Calculated properties

According to DFT-PBEsol, the (110) surface of tetragonal CdSiN₂ (I4̄2d) (film 10.1 angstroms in thickness) has a surface energy per unit area of 1.95 J/m2.
According to BLYP, the (100) surface of tetragonal ZrRhCuSi₂ (I4̄m2) (film 7.5 angstroms in thickness) (remark: doubtful: it includes the strain energy of another functional's geometry) has a surface energy per unit area of 1.43 J/m2.
According to DFT-PBEsol, the (001) surface of rock-salt ScAs (Fm-3m) (8.1 Å film) has a surface energy per unit area of 0.80 J/m2.
According to DFT-PBEsol, the (010) surface of orthorhombic CaPtSi (Pnma) (film 4.3 angstroms in thickness) has a surface energy per unit area of 1.01 J/m2.
According to DFT-r2SCAN, the (010) surface of monoclinic InGa₃N₃As (Cm) (film 7.0 angstroms in thickness) has a surface energy per unit area of 0.51 J/m2.
At the DFT-HSE06 level, the (110) surface of tetragonal Hf₃TaRh₂ (P4/mmm) (film 6.9 angstroms in thickness) (remark: doubtful: it includes the strain energy of another functional's geometry) shows a surface energy per unit area of 1.98 J/m2.
At the HSEsol level, the (110) surface of tetragonal Nb₃W₄Mo (P4mm) (film 11.2 angstroms in thickness) (remark: doubtful: it includes the strain energy of another functional's geometry) shows a surface energy per unit area of 3.35 J/m2.
At the MACE-MPA-0 (machine-learned potential) level, the (010) surface of Sr3Mg2Au3Sn (Amm2) (20.2 Å film) shows a surface energy per unit area of 0.65 J/m2.
At the DFT-PBEsol level, the (001) surface of monoclinic BaAgBiS₃ (P2₁/m) (film 8.8 angstroms in thickness) shows a surface energy per unit area of 0.38 J/m2.
According to DFT-HSE06, the (100) surface of tetragonal CaAu₂GaAl (P4/nmm) (film 4.3 angstroms in thickness) (remark: doubtful: it includes the strain energy of another functional's geometry) has a surface energy per unit area of 0.88 J/m2.
According to optPBE-vdW, the (110) surface of orthorhombic CuAsTe₃ (Cmc2₁) (film 12.4 angstroms in thickness) (remark: doubtful: it includes the strain energy of another functional's geometry) has a surface energy per unit area of 0.29 J/m2.
According to EAM (force field), the (101̄0) surface of hexagonal TaPd₃ (P6₃/mmc) (film 14.2 angstroms in thickness) has a surface energy per unit area of 1.26 J/m2.
At the DFT-PBEsol level, the (101) surface of tetragonal Ni₅Cu (P4/mmm) (film 9.6 angstroms in thickness) shows a surface energy per unit area of 2.54 J/m2.
According to MS0, the (110) surface of cubic V₂MoCr (Fm3̄m) (film 12.6 angstroms in thickness) (remark: doubtful: it includes the strain energy of another functional's geometry) has a surface energy per unit area of 3.03 J/m2.
At the DFT-HSE06 level, the (110) surface of monoclinic SrAsH (P2₁/m) (film 15.8 angstroms in thickness) shows a surface energy per unit area of 0.32 J/m2.
According to EAM (force field), the (101) surface of tetragonal Ti₅CuAl₄ (P4/mmm) (film 8.3 angstroms in thickness) has a surface energy per unit area of 1.32 J/m2.
According to DFT-r2SCAN, the (101̄0) surface of trigonal Sc₃Ir₂Co (P3̄m1) (film 7.7 angstroms in thickness) (remark: doubtful) has a surface energy per unit area of 2.09 J/m2.
At the DFT-r2SCAN level, the (001) surface of scheelite YNbO₄ (film 8.2 angstroms in thickness) shows a surface energy per unit area of 1.00 J/m2.
At the PET-MAD-S 1.6+D3(BJ) (machine-learned potential) level, the (110) surface of cubic SrB₆ (Pm3̄m) (film 8.9 angstroms in thickness) shows a surface energy per unit area of 3.49 J/m2.
According to PET-OMat-S (machine-learned potential), the (101̄1) surface of trigonal PbMn₂Cl₆ (P3̄1m) (film 12.4 angstroms in thickness) has a surface energy per unit area of 0.13 J/m2.
According to DFT-r2SCAN, the (100) surface of monoclinic Mg₃Hf₂TiN₆ (C2/m) (film 19.8 angstroms in thickness) has a surface energy per unit area of 1.22 J/m2.
According to BEEF-vdW, the (100) surface of orthorhombic HfCoSi₃ (Cmmm) (film 7.6 angstroms in thickness) (remark: doubtful: it includes the strain energy of another functional's geometry) has a surface energy per unit area of 1.89 J/m2.
At the DFT-HSE06 level, the (100) surface of monoclinic HfTi₄MoN₆ (C2/m) (film 9.1 angstroms in thickness) (remark: doubtful: it includes the strain energy of another functional's geometry) shows a surface energy per unit area of 2.53 J/m2.
At the DFT-PBEsol level, the (001) surface of CaAs2 (Pnma) (20.7 Å film) shows a surface energy per unit area of 0.74 J/m2.